DFT results

optB88-vdW gives hexagonal Ti-Cu-Ag compound Ti2Cu3Ag [#187] an average volume per atom of 14 A^3/atom.